Computed values

r2SCAN meta-GGA gives an O atom (bonded to 1 In and 2 Ga; 3.10 Å from the defect) at interstitial H (charge +1; as a hydroxyl; nearest metals Ga at 2.4 Å, Ga at 2.5 Å, Ga at 2.5 Å, Ga at 2.6 Å and Zn at 2.8 Å) in amorphous InGaZnO4 of low density (5.24 g/cm³) (remark: not checked against measurements; a learned potential made the glass; without the cell's charged background, about 0.2 eV higher per unit of positive charge; with the core hole its sign may differ) an initial-state O 1s binding-energy shift (relative to its element's mean in the defect-free film) of 0.15 eV and an initial-state O 1s binding-energy shift (relative to the same atom without the defect) of 0.18 eV.